Computed values

magnesium niobium oxide Mg$_6$NbO$_8$ (Cmme, No. 67), gap: G0W0, wavelength: 589, thickness: 500 / r2SCAN with independent particles and G0W0's gap / absorption coefficient at 589 nm 0.00 per μm / theoretical maximum solar cell efficiency for a film 500 nm thick 3.1 % / ion-clamped dielectric constant within the independent-particle approximation (IPA) 3.50
CaDy$_{14}$ZrSe$_6$S$_{18}$ (C2, No. 5), gap: G0W0, wavelength: 589, thickness: 500 / r2SCAN with independent particles and G0W0's gap / absorption coefficient at 589 nm 0.44 per μm / theoretical maximum solar cell efficiency for a film 500 nm thick 8.0 % / ion-clamped dielectric constant within the independent-particle approximation (IPA) 5.48